Computed values

gaseous MnBr(CO)5, name: bromopentacarbonylmanganese / ωB97X-D3(BJ) / Mn-Br distance 2.485 Å / shortest Mn-C distance (center to ligand) 1.821 Å / longest Mn-C distance (center to ligand) 1.883 Å / smallest Br-Mn-C angle 86 degrees / largest Br-Mn-C angle 180 degrees / smallest C-Mn-C angle 90 degrees
gaseous MnBr2, name: manganese dibromide / ωB97X-D3(BJ) / Mn-Br distance (center to ligand) 2.324 Å / Br-Mn-Br angle 180 degrees
gaseous MnBr / PBE0-D3(BJ) / Mn-Br distance (centre to ligand) 2.381 Å / intrinsic atomic orbital charge on the central Mn 0.76 e / Bader charge on the central Mn 0.68 e